DFT results

With DFT (PBEsol), we obtain for the neutral Va_{Ca} defect (next to 7 Cu) in Ca4Cu3Al (space group Pmm2, No. 25) (vs. pure elements, 32 atoms/cell) an E_f of 2.1 eV.
Calculations on the neutral Va_{Fe} defect in FePd2Ni5 (space group I4/mmm, No. 139) (vs. pure elements, 32 atoms/cell) with HSE06 hybrid DFT (remark: doubtful: it includes the strain energy of another functional's geometry) yield an E_f of 1.6 eV.
With r2SCAN meta-GGA, we obtain for the neutral Va_{In} defect (site 1 of 7) in In7P4As3 (space group Cm, No. 8) (vs. pure elements, 42 atoms/cell) (remark: doubtful) an E_f of 4.5 eV.
Calculations on a neutral Ti vacancy in Ti2Ir2In (space group P4/mbm) (30-atom cell, from the pure elements) with TM (remark: doubtful: it includes the strain energy of another functional's geometry) yield an E_f of 4.1 eV.
Calculations on the neutral S_{Te} defect (site 1 of 2) in ordered LiInS0.5Te1.5 (space group C2, No. 5) (vs. pure elements, 32 atoms/cell) with r2SCAN+D3(BJ) (remark: doubtful: it includes the strain energy of another functional's geometry) yield an E_f of -0.6 eV.
With DFT-LDA, we obtain for a neutral In vacancy (site 3 of 5) in In5Al3Sb8 (space group Pm) (32-atom cell, from the pure elements) (remark: doubtful: it includes the strain energy of another functional's geometry) an E_f of 2.6 eV.
With HSE06 hybrid DFT, we obtain for the neutral Va_{O} defect (site 1 of 3) in K2S2O5 (space group P2_1/m, No. 11) (vs. pure elements, 36 atoms/cell) (remark: doubtful: it includes the strain energy of another functional's geometry) an E_f of 2.8 eV.
With r2SCAN+SOC, we obtain for the neutral In_{Sc} defect in Sc3Pd2In3 (space group P-62m, No. 189) (vs. pure elements, 24 atoms/cell) an E_f of 1.5 eV.
Calculations on the neutral Va_{Ga} defect (site 3 of 3) in HfFe6Ga6 (space group Immm, No. 71) (vs. pure elements, 26 atoms/cell) with HSE06 hybrid DFT (remark: doubtful: it includes the strain energy of another functional's geometry) yield an E_f of 2.5 eV.
With PET-OMAD-S (machine-learned potential), we obtain for the neutral Va_{In} defect in Hf3InN (space group Cmcm, No. 63) (vs. pure elements, 30 atoms/cell) an E_f of 2.5 eV.
With r2SCAN+SOC, we obtain for the neutral Va_{Pd} defect (site 2 of 3) in Ba2ScPd4Sb3 (space group P-4m2, No. 115) (vs. pure elements, 30 atoms/cell) (remark: doubtful: it includes the strain energy of another functional's geometry) an E_f of 1.0 eV.
With PET-OMat-S (machine-learned potential), we obtain for a neutral Se vacancy (site 2 of 3) in BaSe3 (space group Pc) (32-atom cell, Se-rich) an E_f of 0.5 eV.
Calculations on the neutral N_{i} defect in Mo2NiAl9 (space group P1, No. 1) (vs. pure elements, 36 atoms/cell) with HSE06 hybrid DFT (remark: doubtful: it includes the strain energy of another functional's geometry) yield an E_f of -0.2 eV.
With r2SCAN meta-GGA, we obtain for a neutral Mo vacancy (next to 2 S and 4 Se) in Mo3ReS6Se2 (space group Pmm2) (24-atom cell, from the pure elements) (remark: doubtful: it includes the strain energy of another functional's geometry) an E_f of 5.7 eV.
Calculations on a neutral vanadium antisite on the Pd site (next to 8 Pd, 3 Pt and 1 V) in VPt2Pd6 (space group Fmmm, No. 69) (vs. pure elements, 27 atoms/cell) with BEEF-vdW (remark: doubtful: it includes the strain energy of another functional's geometry) yield an E_f of -0.8 eV.
Calculations on the neutral Va_{N} defect (site 3 of 6) in ScIn3Ga2N6 (space group P3m1, No. 156) (vs. pure elements, 36 atoms/cell) with r2SCAN meta-GGA yield an E_f of 2.0 eV.